Calculated properties

Compound & Case & Functional & Remark & Soft-mode frequency along a [cm-1] & Soft-mode frequency along b [cm-1] & Soft-mode frequency along c [cm-1] & Soft-mode share of the ionic permittivity along a & Soft-mode share of the ionic permittivity along b & Soft-mode share of the ionic permittivity along c \\
\hline
Si-doped rutile TiO$_{2}$ (1 Si replacing Ti in 16 formula units) & stress-free, space group Fmmm, the ideal rutile cell's axes a ≤ b & DFT-LDA & the same calculation in r2SCAN+rVV10 missed its lab check; functionals disagree on whether it's polar; undoped rutile TiO2 comes out much too soft & 104 & 104 & 64 & 0.19 & 0.19 & 0.48 \\
rutile cell of 8 TiO$_{2}$ formula units with 2 Ti replaced with Al and 1 O atom removed & most stable candidate in the search, -1% biaxially strained (001) layer with Cm symmetry, rutile prototype axes with b ≥ a & r²SCAN+rVV10 & this method missed its lab check; r2SCAN+rVV10 missed a lab check of how strain shifts anatase's soft mode; undoped rutile TiO2 comes out much too soft & 278 & 278 & 126 & 0.14 & 0.14 & 0.14 \\
rutile cell of 8 TiO$_{2}$ formula units with 1 Ti replaced with Mg and 1 O atom removed & most stable candidate in the search, -2% biaxially strained (001) layer with Cm symmetry, rutile prototype axes with b ≥ a & DFT-LDA & the same calculation in r2SCAN+rVV10 missed its lab check; the cell is polar, so this may be a frozen ferroelectric's response; r2SCAN+rVV10 missed a lab check of how strain shifts anatase's soft mode; undoped rutile TiO2 comes out much too soft & 49 & 49 & 131 & 0.13 & 0.13 & 0.46 \\
a (100) superlattice of rutile TiO2 and ZrO2 & 1 and 1 cation planes in turn, stress-free, space group Cmc21, the ideal rutile cell's axes & r²SCAN+rVV10 & this method missed its lab check; the cell is polar, so this may be a frozen ferroelectric's response; undoped rutile TiO2 comes out much too soft & 185 & 185 & 42 & 0.41 & 0.41 & 0.31 \\
Sn-doped Sr$_{2}$TiO$_{4}$ (Ruddlesden-Popper phase, 2 Ti replaced per 4 formula units) & lowest arrangement found, stress-free, space group P21/c, the ideal Ruddlesden-Popper cell's axes a ≤ b & DFT (PBEsol) & the same calculation in r2SCAN+rVV10 missed its lab check & 137 & 137 & 190 & 0.17 & 0.17 & 0.26 \\
anatase-phase TiO$_{2}$ with 2 Y substituted for Ti and 2 Li inserted interstitially in a cell of 8 formula units & lowest in energy of the arrangements tried, relaxed to σ$_{ij}$ = 0, P-1 space group, indexed on the ideal anatase cell with a ≤ b & DFT (PBEsol) & the same calculation in r2SCAN+rVV10 missed its lab check; the anatase cell is partly reconstructed & 160 & 181 & 265 & 0.17 & 0.12 & 0.16 \\
rutile TiO$_{2}$ supercell (8 formula units) with 1 Nd substituting for Ti and 1 F for O & most stable ordering identified (P1), optimized at zero stress, undistorted rutile axes labeled so that a ≤ b & DFT (PBEsol) & the same calculation in r2SCAN+rVV10 missed its lab check; the rutile cell is partly reconstructed; the cell is polar, so this may be a frozen ferroelectric's response; undoped rutile TiO2 comes out much too soft & 213 & 213 & 213 & 0.35 & 0.29 & 0.08 \\
rutile TiO2 with 1 Lu for Ti and 1 F for O in 8 formula units & lowest arrangement found, stress-free, space group Imm2, the ideal rutile cell's axes a ≤ b & DFT (PBEsol) & the same calculation in r2SCAN+rVV10 missed its lab check; undoped rutile TiO2 comes out much too soft & 96 & 96 & 119 & 0.12 & 0.12 & 0.15 \\
perovskite SrHfO$_{3}$ with 2 substitutional Ta_Hf and 1 V_Sr in 8 formula units & stress-free P1 cell, most stable ordering found, pseudocubic frame with a ≤ b ≤ c & DFT-LDA & the same calculation in r2SCAN+rVV10 missed its lab check; the cell is polar, so this may be a frozen ferroelectric's response & 195 & 94 & 204 & 0.19 & 0.11 & 0.11 \\
LaAlO$_{3}$ perovskite & pseudomorphic (110) layer, equibiaxial strain 0%, crystal symmetry R-3c, pseudocubic axis convention a ≤ b & r²SCAN+rVV10 & this method missed its lab check; its symmetry isn't settled; r2SCAN+rVV10 missed a lab check of how strain shifts anatase's soft mode & 170 & 170 & 170 & 0.30 & 0.30 & 0.28 \\
rutile TiO$_{2}$ supercell (8 formula units) containing 1 interstitial H plus 1 Al substituting for Ti & (110) film commensurately strained to a IrO$_{2}$ substrate, minimum-energy configuration among those examined, P1, ideal rutile axes ordered a ≤ b & DFT-LDA & the same calculation in r2SCAN+rVV10 missed its lab check; the cell is polar, so this may be a frozen ferroelectric's response; r2SCAN+rVV10 missed a lab check of how strain shifts anatase's soft mode; undoped rutile TiO2 comes out much too soft & 143 & 85 & 113 & 0.19 & 0.17 & 0.14 \\
rutile TiO$_{2}$ supercell (8 formula units) with 1 Al substituting for Ti and 1 F for O & most energetically favorable configuration examined, (101) film epitaxially constrained to the RuO$_{2}$ lattice, symmetry P1, ideal rutile parent-cell axes & DFT (PBEsol) & the same calculation in r2SCAN+rVV10 missed its lab check; for one orientation of the dopants; r2SCAN+rVV10 missed a lab check of how strain shifts anatase's soft mode; undoped rutile TiO2 comes out much too soft & 96 & 109 & 109 & 0.15 & 0.16 & 0.29 \\
Si-doped rutile TiO$_{2}$ (1 Si replacing Ti in 8 formula units) & monoclinic Cm structure, (110) film constrained to the MoO$_{2}$ lattice, directions refer to the ideal rutile cell, taking a ≤ b & r²SCAN+rVV10 & this method missed its lab check; for one orientation of the dopants; the cell is polar, so this may be a frozen ferroelectric's response; r2SCAN+rVV10 missed a lab check of how strain shifts anatase's soft mode; undoped rutile TiO2 comes out much too soft & 102 & 102 & 143 & 0.11 & 0.11 & 0.11 \\
rutile TiO$_{2}$ supercell (8 formula units) containing 1 interstitial H plus 1 Al substituting for Ti & most energetically favorable configuration examined, (101) film epitaxially constrained to the MoO$_{2}$ lattice, symmetry P1, ideal rutile parent-cell axes & r²SCAN+rVV10 & this method missed its lab check; for one orientation of the dopants; the cell is polar, so this may be a frozen ferroelectric's response; r2SCAN+rVV10 missed a lab check of how strain shifts anatase's soft mode; undoped rutile TiO2 comes out much too soft & 63 & 63 & 63 & 0.23 & 0.19 & 0.12 \\
TiO$_{2}$ in the anatase structure with Ti-site substitution of 3 Te per 8 f.u. & one SQS realization, zero-stress geometry, s.g. P1, axes in the parent anatase setting with a ≤ b & DFT (PBEsol) & the same calculation in r2SCAN+rVV10 missed its lab check; the anatase cell is partly reconstructed; the cell is polar, so this may be a frozen ferroelectric's response & 239 & 143 & 40 & 0.08 & 0.10 & 0.23 \\
perovskite SrTiO$_{3}$ supercell of 4 formula units with 2 Sr replaced by Nd and another 1 Sr removed & lowest-energy configuration found, zero stress, space group Cm, pseudocubic axes with a ≤ b ≤ c & DFT-LDA & the same calculation in r2SCAN+rVV10 missed its lab check; the cell is polar, so this may be a frozen ferroelectric's response; omits the quantum motion that keeps real SrTiO3 non-polar & 72 & 51 & 51 & 0.36 & 0.38 & 0.16 \\